formula & symmetry & case & theory & result \\
\hline
BaSrGaNbO6 & F-43m & 1 + 1 superlattice & SevenNet-0 (machine-learned potential) & isotropic shear modulus μ (Hill approximation) 75.01 GPa; Young's modulus (Voigt–Reuss–Hill average) 192.4 GPa; maximum zone-centre vibrational frequency of the computational cell 758.3 cm^-1; Poisson's ratio ν_H in the Hill approximation 0.283; aggregate compressional wave velocity V_P 6.399 km/s; S-wave velocity of the polycrystalline material 3.522 km/s \\
Nb3V3Ru2 & Amm2 & 1 + 1 superlattice & PET-OMAD-S (machine-learned potential) & isotropic shear modulus μ (Hill approximation) 72.16 GPa; Young's modulus (Voigt–Reuss–Hill average) 193.4 GPa; maximum zone-centre vibrational frequency of the computational cell 277.1 cm^-1; Poisson's ratio ν_H in the Hill approximation 0.340; aggregate compressional wave velocity V_P 5.775 km/s; S-wave velocity of the polycrystalline material 2.842 km/s \\
Sr3CaCuAgSb2 & Pm, #6 & 2 + 2 superlattice & MACE-MPA-0 (machine-learned potential) & isotropic shear modulus μ (Hill approximation) 16.57 GPa; Young's modulus (Voigt–Reuss–Hill average) 42.26 GPa; Poisson's ratio ν_H in the Hill approximation 0.276; aggregate compressional wave velocity V_P 3.284 km/s; S-wave velocity of the polycrystalline material 1.828 km/s; Debye characteristic temperature from elastic data 194.9 K \\
AuAlZn & P4/mmm, #123 & 2 + 2 superlattice & SevenNet-0 (machine-learned potential) & isotropic shear modulus μ (Hill approximation) 7.44 GPa; Young's modulus (Voigt–Reuss–Hill average) 21.66 GPa; Poisson's ratio ν_H in the Hill approximation 0.455; aggregate compressional wave velocity V_P 3.249 km/s; S-wave velocity of the polycrystalline material 0.934 km/s; Debye characteristic temperature from elastic data 119.3 K \\
HfBi2 & P4/nmm & - & PET-MAD-S 1.6 (machine-learned potential) & isotropic shear modulus μ (Hill approximation) 24.64 GPa; Young's modulus (Voigt–Reuss–Hill average) 67.22 GPa; elastic modulus C11 112.5 GPa; elastic modulus C12 90.14 GPa; elastic modulus C13 46.33 GPa; elastic modulus C33 151.6 GPa \\
YNiPtB2C & Cmmm, #65 & 2 + 2 superlattice & MACE-MPA-0 (machine-learned potential) & isotropic shear modulus μ (Hill approximation) 73.89 GPa; Young's modulus (Voigt–Reuss–Hill average) 194.9 GPa; Poisson's ratio ν_H in the Hill approximation 0.319; aggregate compressional wave velocity V_P 5.650 km/s; S-wave velocity of the polycrystalline material 2.912 km/s; Debye characteristic temperature from elastic data 424.6 K \\
Hf4ZrTiN2 & Cmmm, #65 & 1 + 1 superlattice & PET-OMAD-S (machine-learned potential) & isotropic shear modulus μ (Hill approximation) 38.29 GPa; Young's modulus (Voigt–Reuss–Hill average) 104.7 GPa; Poisson's ratio ν_H in the Hill approximation 0.367; aggregate compressional wave velocity V_P 4.075 km/s; S-wave velocity of the polycrystalline material 1.866 km/s; Debye characteristic temperature from elastic data 245.3 K \\
HfTi2N & Cmc21, #36 & - & SevenNet-0 (machine-learned potential) & isotropic shear modulus μ (Hill approximation) 31.47 GPa; Young's modulus (Voigt–Reuss–Hill average) 87.09 GPa; maximum zone-centre vibrational frequency of the computational cell 526.5 cm^-1; Poisson's ratio ν_H in the Hill approximation 0.384; aggregate compressional wave velocity V_P 4.593 km/s; S-wave velocity of the polycrystalline material 1.994 km/s \\
Ca4Mg3Cd & Im-3m, #229 & - & PET-OMat-S (machine-learned potential) & isotropic shear modulus μ (Hill approximation) 13.63 GPa; Young's modulus (Voigt–Reuss–Hill average) 34.59 GPa; elastic modulus C11 33.38 GPa; elastic modulus C12 20.77 GPa; elastic modulus C44 22.69 GPa; maximum zone-centre vibrational frequency of the computational cell 201.0 cm^-1 \\
IrGe & P63/mmc & - & PET-MAD-S 1.6 (machine-learned potential) & isotropic shear modulus μ (Hill approximation) 86.71 GPa; Young's modulus (Voigt–Reuss–Hill average) 226.3 GPa; elastic modulus C11 267.8 GPa; elastic modulus C12 189.9 GPa; elastic modulus C13 83.70 GPa; elastic modulus C33 505.8 GPa \\
MnRhCoGa & F-43m, #216 & - & PBEsol & isotropic shear modulus μ (Hill approximation) 92.82 GPa; Young's modulus (Voigt–Reuss–Hill average) 243.4 GPa; elastic modulus C11 288.1 GPa; elastic modulus C12 178.0 GPa; elastic modulus C44 131.7 GPa; Poisson's ratio ν_H in the Hill approximation 0.311 \\
Cr2TiTe2Se2 & Cm, #8 & 1 + 1 superlattice & PET-OMat-S (machine-learned potential) & isotropic shear modulus μ (Hill approximation) 31.49 GPa; Young's modulus (Voigt–Reuss–Hill average) 77.37 GPa; maximum zone-centre vibrational frequency of the computational cell 226.8 cm^-1; Poisson's ratio ν_H in the Hill approximation 0.229; aggregate compressional wave velocity V_P 3.869 km/s; S-wave velocity of the polycrystalline material 2.295 km/s \\